1. wurtzite-stannite CZGeS (space group Pmn2₁): strained cells' stresses (r²SCAN) P-wave modulus M as provided to AMSET 132 GPa
2. ordered Hg₀.₅Zn₀.₅Te (space group P-4m2): strained cells' stresses (r²SCAN+rVV10) P-wave modulus M as provided to AMSET 71 GPa